Calculated properties

trigonal Nb2Mn4O9 (P-3c1)
functional: B3LYP
electronic permittivity: 4.68

Gd-211 (Gd-211)
functional: PBE
electronic permittivity: 6.70

cubic ferrous disulfide
functional: HSE06
electronic permittivity: 9.58
measured: electronic permittivity = 21.32 (infrared reflectivity oscillator fit)

chalcopyrite ZnSiAs2 (I-42d)
functional: PBE0
electronic permittivity: 10.0
measured: electronic permittivity = 10.475 (along c)

bromellite (beryllium monoxide), r2SCAN-optimized structure
functional: r2SCAN with independent particles and r2SCAN's gap
electronic permittivity: 2.93
measured: electronic permittivity = 3 (alpha, 300 K, approximate)

galena (lead monosulfide)
functional: HSEsol
electronic permittivity: 14.6
measured: electronic permittivity = 17 (298 K)

B1 sodium bromide
functional: PBEsol
electronic permittivity: 2.94
measured: electronic permittivity = 2.6 (NaCl structure, 290 K)

cubic ZrTe3O8 (Ia-3)
functional: r2SCAN+D3
electronic permittivity: 4.47

zinc blende silver monoiodide
functional: PBEsol
electronic permittivity: 5.57
measured: electronic permittivity = 4.9 (zincblende)

rock salt lithium bromide
functional: PBE0
electronic permittivity: 3.23
measured: electronic permittivity = 3.17

BaZnP2O7 (P-1)
functional: HSE06+D3
electronic permittivity: 2.79

gallium monoarsenide
functional: HSEsol
electronic permittivity: 10.8
measured: electronic permittivity = 11 (zincblende, 298 K)

rhombohedral B4C (R-3m), on the r2SCAN+rVV10 structure
functional: r2SCAN
electronic permittivity: 7.85

Ca3Ga3TaSi2O14 (P321)
functional: RPBE
electronic permittivity: 3.45

cubic barium difluoride (Fm-3m), r2SCAN-optimized structure
functional: r2SCAN with independent particles and r2SCAN's gap
electronic permittivity: 2.38
measured: electronic permittivity = 2.16

zinc blende copper monoiodide
functional: revPBE
electronic permittivity: 6.11
measured: electronic permittivity = 5.5 (optical dielectric constant)

orthorhombic MgTe2O5 (Pbcn), r2SCAN+rVV10 optimized structure
functional: r2SCAN
electronic permittivity: 4.22

perovskite praseodymium scandium oxide, r2SCAN-optimized structure
functional: r2SCAN with independent particles and HSE06's gap
electronic permittivity: 4.17

fluorite-type strontium dichloride (Fm-3m)
functional: B3LYP
electronic permittivity: 2.66
measured: electronic permittivity = 2.72 (fluorite)

rock-salt CaS (Fm-3m)
functional: RPBE
electronic permittivity: 4.81

B3 beryllium telluride
functional: PBE0
electronic permittivity: 6.73
measured: electronic permittivity = 7 (zinc blende, 298 K, infrared reflection)

B1 rubidium chloride, r2SCAN+rVV10 optimized structure
functional: r2SCAN+rVV10 with independent particles and HSE06's gap
electronic permittivity: 2.38
measured: electronic permittivity = 2.19 (NaCl structure, square of refractive index)

Ba3MgNb2O9 (P-3m1)
functional: PBE0
electronic permittivity: 4.23

triclinic Mo10Ag6O33 (P-1)
functional: HSE06
remark: it relaxed far from the starting structure
electronic permittivity: 3.91